* In2GaP3 (P21), Pb substituting for In (site 2 of 2), 1 in 8: GGA-PBEsol calculated energy separation between the highest filled and lowest empty states 0.000 eV